formula  space group  method  remark  ΔE_f [eV/atom]
A15 Nb3Pt  Pm-3n  DFT (r2SCAN)  -  -0.47
double perovskite OsNiBa2O6  -  DFT-PBEsol  -  -1.86
ordered PbSe0.5S0.5  P-4m2, No. 115  DFT (LDA)  -  -0.27
InPt6Ge  Fmmm, No. 69  DFT (r2SCAN)  -  -0.17
antifluorite potassium hexabromoiridate  -  DFT-PBEsol  -  -1.08
HfAl2BaO6  I-42m, No. 121  DFT-PBEsol  -  -3.00
CrKCs2BrCl5  I4mm, No. 107  DFT-PBEsol  -  -1.69
Zn5CuIr2  I4/mmm, No. 139  vdW-DF3-opt1  doubtful: it includes the strain energy of another functional's geometry  -0.20